DFT results

Q: What does GGA-PBEsol give for a (001) film of HfAg (about 13 Å thick)?
A: The a-axis length is 3.397 Å, the mean distance to the closest neighbouring atom is 2.838 Å and the thickness between the outermost atoms is 10.98 Å.

Task: estimate the HSE result for a neutral O interstitial in PbC4O4 [I41/amd] (36-atom cell).
Answer: displacement d_max of the most displaced host atom 0.370 Å

Q: What does rVV10 give for 6R-TaSe2 [R3m]?
A: The average DOS within approximately ±0.4 eV of the Fermi level is 0.576 states/eV per atom.

Q: What does HSE give for the (1 0 1) surface plane of Ga1 Mg4 Sn5 [P4/mmm, #123] (9.9 Å film)?
A: The E_vac − EF is 3.8 eV.